First-principles data

Calculations on TiS (P-6m2) (geometry optimized at the r²SCAN level) with HSE06 + Boltzmann transport with a constant relaxation time (remark: the same calculation in r2SCAN missed its lab check on Hall coefficients for a constant mean free path; a component's sign depends on the scattering that is assumed) yield an ordinary weak-field Hall coefficient at 295 K (negative if electron-like) (field along a) of 135 ×10⁻¹⁰ m³/C, an ordinary weak-field Hall coefficient at 295 K (negative if electron-like) (field along c) of 89.2 ×10⁻¹⁰ m³/C and an ordinary weak-field Hall coefficient at 295 K (negative if electron-like) (averaged over directions) of 120 ×10⁻¹⁰ m³/C.